Computed values

Formula; Method; Remark; Result
In18.4Ge9.5W4.6Ga2.8O64.7 glass; r2SCAN with HSE06's shift; a learned potential made the glass; "computed Tauc-plot optical bandgap 3.44 eV; index of refraction at 633 nm 1.962"
a-(SnO2)0.772(GeO2)0.169(Ga2O3)0.058; r²SCAN; a learned potential made the glass; static dielectric constant 13.3
a-Hf0.75Sr0.19Al0.06O1.124N0.437; r2SCAN with HSE06's shift; a learned potential made the glass; "computed Tauc-plot optical bandgap 3.83 eV; index of refraction at 633 nm 2.170"
a-(Al2O3)0.235(HfO2)0.407(MgO)0.358; r2SCAN+rVV10; a learned potential made the glass; "gravimetric density 5.755 g/cm3; Young's modulus E 145 GPa; average cation coordination number 5.27; bond length averaged over all bonds 1.987 Å; energy of formation from the elements -3.34 eV per atom"
amorphous Co51Fe28B21; r²SCAN; a learned potential made the glass; "gravimetric density 7.956 g/cm3; mean number of nearest neighbours 12.2; bond length averaged over all bonds 2.431 Å; energy of formation from the elements 0.00558 eV per atom"
amorphous La79Y21 oxynitride with 25% N; r2SCAN+rVV10; a learned potential made the glass; "gravimetric density 5.840 g/cm3; Young's modulus E 70.2 GPa; average cation coordination number 5.58; bond length averaged over all bonds 2.421 Å; energy of formation from the elements -3.03 eV per atom"
amorphous Si82Ge12Al6 oxide; r²SCAN; a learned potential made the glass; static dielectric constant 4.05
a-(ZnO)0.402(SnO2)0.31(In2O3)0.149(SiO2)0.138; r²SCAN; a learned potential made the glass; static dielectric constant 13.9
a-Ge40As22Te38 (at.%); r²SCAN; a learned potential made the glass; static dielectric constant 27.3
a-Si0.83Al0.17O0.694N0.814; r2SCAN with HSE06's shift; a learned potential made the glass; "computed Tauc-plot optical bandgap 5.02 eV; index of refraction at 633 nm 1.822"
a-(SnO2)0.634(SiO2)0.273(In2O3)0.06(Ga2O3)0.033; r2SCAN+rVV10; a learned potential made the glass; "gravimetric density 5.417 g/cm3; Young's modulus E 102 GPa; average cation coordination number 5.30; bond length averaged over all bonds 1.990 Å; energy of formation from the elements -2.02 eV per atom"
a-(HfO2)0.731(La2O3)0.103(BaO)0.126(Al2O3)0.04; r²SCAN; a learned potential made the glass; static dielectric constant 18.1
amorphous Zn32Al31In28Sn9 oxide; r2SCAN+rVV10; a learned potential made the glass; "gravimetric density 5.283 g/cm3; Young's modulus E 108 GPa; average cation coordination number 4.81; bond length averaged over all bonds 1.994 Å; energy of formation from the elements -2.17 eV per atom"
Co63Ni23Nb14 metallic glass (at.%); r²SCAN; a learned potential made the glass; "gravimetric density 8.927 g/cm3; mean number of nearest neighbours 12.3; bond length averaged over all bonds 2.557 Å; energy of formation from the elements 0.0672 eV per atom"
amorphous Sn53Zn30In17 oxide; r2SCAN with HSE06's shift; a learned potential made the glass; index of refraction at 633 nm 2.092
a-Si0.74Ta0.26O1.272N0.572; a learned potential; -; "specific mass 3.981 g/cm3; number density n 70.89 atoms/nm³; average cation coordination number 4.26"
a-Si0.41Hf0.4Zr0.19O0.878N0.748; r2SCAN with HSE06's shift; a learned potential made the glass; "computed Tauc-plot optical bandgap 3.42 eV; index of refraction at 633 nm 2.224"
a-(HfO2)0.755(SiO2)0.181(Al2O3)0.064; r2SCAN+rVV10; a learned potential made the glass; "gravimetric density 7.520 g/cm3; Young's modulus E 134 GPa; average cation coordination number 5.69; bond length averaged over all bonds 2.015 Å; energy of formation from the elements -3.51 eV per atom"
a-(TiO2)0.757(Ga2O3)0.183(GeO2)0.059; r2SCAN with HSE06's shift; a learned potential made the glass; "computed Tauc-plot optical bandgap 4.20 eV; index of refraction at 633 nm 2.219"
a-(SiO2)0.788(Al2O3)0.212; r2SCAN with HSE06's shift; a learned potential made the glass; "computed Tauc-plot optical bandgap 6.47 eV; index of refraction at 633 nm 1.509"
a-(TiO2)0.77(HfO2)0.23; r2SCAN+rVV10; a learned potential made the glass; "gravimetric density 5.357 g/cm3; Young's modulus E 131 GPa; average cation coordination number 5.88; bond length averaged over all bonds 1.986 Å; energy of formation from the elements -3.40 eV per atom"
amorphous In54Sn40Si6 oxide; r2SCAN with HSE06's shift; a learned potential made the glass; index of refraction at 633 nm 2.067
a-(SiO2)0.54(BaO)0.39(MgO)0.07; r2SCAN with HSE06's shift; a learned potential made the glass; "computed Tauc-plot optical bandgap 6.03 eV; index of refraction at 633 nm 1.656"
a-(Ta2O5)0.58(Y2O3)0.42; r2SCAN with HSE06's shift; a learned potential made the glass; "computed Tauc-plot optical bandgap 4.83 eV; index of refraction at 633 nm 2.059"